First-principles data

rev-vdW-DF2 gives the reaction Rh(CH2CHCH2)(CO)2* → Rh(CH2CHCH)(CO)2* + H* on Rh(211) (remark: this method missed its lab check) an E_TS − E_IS, with the adsorbed reactant as initial state of 0.38 eV and a saddle-point energy with respect to the gaseous reactant of -3.91 eV.
RPBE//rev-vdW-DF2 gives RuOF2(ads) → RuOF(ads) + F(ads) on the Ru(0001) surface an E_TS − E_IS, with the adsorbed reactant as initial state of 0.13 eV and a saddle-point energy with respect to the gaseous reactant of -2.78 eV.
optB88-vdW//rev-vdW-DF2 predicts that the reaction cyclo[C(CCH)CCHCHCHCH]* → cyclo[C(C)CCHCHCHCH]* + CH* on Mo(110) (remark: the same calculation in rev-vdW-DF2 missed its lab check) has an E_TS − E_IS, with the adsorbed reactant as initial state of 1.12 eV.
r2SCAN+rVV10//rev-vdW-DF2 gives the reaction BC* → B* + C* on Ni/Si-terminated NiSi(111) (remark: the same calculation in rev-vdW-DF2 missed its lab check) an E_TS − E_IS, with the adsorbed reactant as initial state of 1.36 eV.
rev-vdW-DF2 gives the surface reaction CH2N_ads → CH2_ads + N_ads on NiAl(110), Al/Ni termination (remark: this method missed its lab check) an E_TS − E_IS, with the adsorbed reactant as initial state of 1.83 eV.
optB88-vdW//rev-vdW-DF2 predicts that CH3N(CH3)CHO(ads) → CH3N(CH)CH3(ads) + O(ads) on the Cu(111) surface (remark: the same calculation in rev-vdW-DF2 missed its lab check) has an E_TS − E_IS, with the adsorbed reactant as initial state of 1.75 eV and a saddle-point energy with respect to the gaseous reactant of 1.00 eV.
r2SCAN+rVV10//rev-vdW-DF2 predicts that the reaction Ti(N(CH3)2)2Cl* → Ti(N(CH3)2)Cl* + N(CH3)2* on Al-terminated Al3Ti(110) (remark: the same calculation in rev-vdW-DF2 missed its lab check; may include the slab's own magnetism) has an E_TS − E_IS, with the adsorbed reactant as initial state of 0.84 eV.
rev-vdW-DF2 gives MoO2Br(ad) → MoOBr(ad) + O(ad) on β-Mo2N(001) (Mo/N-terminated) (remark: this method missed its lab check) an E_TS − E_IS, with the adsorbed reactant as initial state of 1.04 eV.
optB88-vdW//rev-vdW-DF2 predicts that cyclo[C(CHCH3)CHCHCHCH]_ads → cyclo[C(CHCH2)CHCHCHCH]_ads + H_ads at the Al/Ir-terminated IrAl(110) surface (remark: the same calculation in rev-vdW-DF2 missed its lab check) has an E_TS − E_IS, with the adsorbed reactant as initial state of 0.71 eV and a saddle-point energy with respect to the gaseous reactant of -1.51 eV.
rev-vdW-DF2 gives dissociation of adsorbed SiH3Br into SiH3* and Br* on Si-terminated t-MoSi2(112) (tetragonal) (remark: this method missed its lab check) an E_TS − E_IS, with the adsorbed reactant as initial state of 0.25 eV and a saddle-point energy with respect to the gaseous reactant of -0.15 eV.
RPBE//rev-vdW-DF2 gives PF2(ads) → PF(ads) + F(ads) on the Ir(111) surface an E_TS − E_IS, with the adsorbed reactant as initial state of 1.09 eV.
optB88-vdW//rev-vdW-DF2 predicts that CH3CH2OH(ads) → CH3CH2O(ads) + H(ads) on the W(110) surface (remark: the same calculation in rev-vdW-DF2 missed its lab check) has an E_TS − E_IS, with the adsorbed reactant as initial state of 0.36 eV and a saddle-point energy with respect to the gaseous reactant of -0.65 eV.
r2SCAN+rVV10//rev-vdW-DF2 predicts that the reaction Al(acac)(CH3)2* → Al(acac)(CH3)* + CH3* on Al/Rh-terminated RhAl(110) (acac: acetylacetonate) (remark: the same calculation in rev-vdW-DF2 missed its lab check; the saddle has no imaginary mode on a rigid slab; an earlier saddle may be higher) has an E_TS − E_IS, with the adsorbed reactant as initial state of 0.09 eV and a saddle-point energy with respect to the gaseous reactant of -1.76 eV.
rev-vdW-DF2 predicts that surface decomposition of CH2NH2* to CH2NH* + H* on the Si termination of CoSi2(111) (remark: this method missed its lab check) has an E_TS − E_IS, with the adsorbed reactant as initial state of 1.03 eV.
r2SCAN+rVV10//rev-vdW-DF2 predicts that the reaction CNH* → NH* + C* on N-terminated ε-TaN(10-11) (remark: the same calculation in rev-vdW-DF2 missed its lab check) has an E_TS − E_IS, with the adsorbed reactant as initial state of 1.44 eV.
r2SCAN+rVV10//rev-vdW-DF2 predicts that CH3CH2CH2CH* → CH3CH2CH2C* + H* on Ru/Si-terminated RuSi(110) with the CsCl structure (remark: the same calculation in rev-vdW-DF2 missed its lab check) has an E_TS − E_IS, with the adsorbed reactant as initial state of 0.22 eV.
RPBE//rev-vdW-DF2 predicts that cyclo[CH(SiI)CHCHCHCH]* → cyclo[CH(Si)CHCHCHCH]* + I* on Si-terminated PtSi(011) (b < a < c) (remark: the saddle has no imaginary mode on a rigid slab) has an E_TS − E_IS, with the adsorbed reactant as initial state of 0.46 eV.
optB88-vdW//rev-vdW-DF2 predicts that surface decomposition of CH3C(CH3)NH* to CH3C(CH3)N* + H* on the Al termination of Al3Ta(110) (remark: the same calculation in rev-vdW-DF2 missed its lab check; a structure isn't fully relaxed; the program warned about an electronic state) has an E_TS − E_IS, with the adsorbed reactant as initial state of 1.14 eV and a saddle-point energy with respect to the gaseous reactant of -0.16 eV.
optB88-vdW//rev-vdW-DF2 predicts that surface decomposition of CH3NH* to CH3N* + H* on the Al termination of RuAl(100) (remark: the same calculation in rev-vdW-DF2 missed its lab check) has an E_TS − E_IS, with the adsorbed reactant as initial state of 1.44 eV.
r2SCAN+rVV10//rev-vdW-DF2 predicts that the reaction Ti(CH3)2(Cp)* → Ti(CH3)(Cp)* + CH3* on Si-terminated C49-TiSi2(021) (axes a < c < b) (remark: the same calculation in rev-vdW-DF2 missed its lab check) has an E_TS − E_IS, with the adsorbed reactant as initial state of 0.73 eV.
rev-vdW-DF2 predicts that Al(CH3CH(CH2)CH3)3* → Al(CH3CH(CH2)CH3)2* + CH3CH(CH2)CH3* on the Al/Sc-terminated Al3Sc(111) surface (remark: this method missed its lab check) has an E_TS − E_IS, with the adsorbed reactant as initial state of 0.26 eV and a saddle-point energy with respect to the gaseous reactant of -1.31 eV.
rev-vdW-DF2 predicts that CHNH* → HCN* + H* on Si-terminated HfSi(210) (b < c < a) (remark: this method missed its lab check) has an E_TS − E_IS, with the adsorbed reactant as initial state of 1.33 eV.
RPBE//rev-vdW-DF2 gives the reaction COOH* → COH* + O* on Pt(111) an E_TS − E_IS, with the adsorbed reactant as initial state of 2.45 eV.
r2SCAN+rVV10//rev-vdW-DF2 predicts that the reaction CHC* → C2* + H* on Co(0001) (remark: the same calculation in rev-vdW-DF2 missed its lab check) has an E_TS − E_IS, with the adsorbed reactant as initial state of 1.28 eV.
r2SCAN+rVV10//rev-vdW-DF2 predicts that the reaction cyclo[CH(SiCl)CHCHCHCH]* → cyclo[CH(Si)CHCHCHCH]* + Cl* on Si-terminated TaSi2(10-12) (remark: the same calculation in rev-vdW-DF2 missed its lab check) has an E_TS − E_IS, with the adsorbed reactant as initial state of 0.36 eV.
RPBE//rev-vdW-DF2 gives the reaction Ti(C6H6)2* → Ti(cyclo[CCHCHCHCHCH])(C6H6)* + H* on Si-terminated TiSi(210) (axes b < c < a) an E_TS − E_IS, with the adsorbed reactant as initial state of 1.09 eV and a saddle-point energy with respect to the gaseous reactant of 1.19 eV.